Simulation summary

Calculations on a (110)-oriented surface of beta-brass (ZnCu) with learned potential, on a structure that it relaxed and DFT didn't yield a Cl adsorption energy from a machine-learned potential (structure relaxed with the same potential) of -0.97 eV, an E_ads(OH) from MLIP relaxation of -0.06 eV and a ΔE_ads(Cl) − ΔE_ads(OH) (MLIP energies, MLIP-relaxed geometry) of -0.91 eV.
Calculations on monoclinic HgPb2O2Cl2 (space group C2/m, no. 12) with DD-r2SCANH with spin-orbit coupling yield a calculated energy gap of 3.68 eV.
Calculations on Cu2O, doped with 10^17.1 cm⁻³ Na, grown at 800 °C with anion share 0.62 with VASP (PBEsol with hybrid band edges) yield an acceptor ionisation energy of 0.145 eV and a log₁₀ of the charge carried by compensating defects in e per cm³ of 18.84.
Calculations on Zn-doped CuInSe2 (10^18 cm⁻³) grown at 350 °C with an anion share of 1 and a Cu share of 1 with VASP (PBEsol) yield a common logarithm of the number of holes per cubic centimeter of 20.70, an acceptor ionisation energy of 0.0386 eV, a log₁₀ of the charge carried by compensating defects in e per cm³ of 18.12 and a dopant chemical potential relative to saturation of -0.390 eV.
With DFT (PBE), we obtain for Ac2Ru (space group I4/mcm) a magnetic moment of 0.00 Bohr magnetons per atom.
Calculations on NiIn4 (space group Cmmm) with r2SCAN meta-GGA yield a formation enthalpy of -0.04 eV atom⁻¹.
Calculations on hexagonal CuYGe (space group P63/mmc, no. 194) with r2SCAN meta-GGA yield a mean atomic volume of 19.1 A^3/atom.
Calculations on 3R-niobium(IV) selenide with optB86b-vdW yield a magnetic moment of 0.00 Bohr magnetons per atom.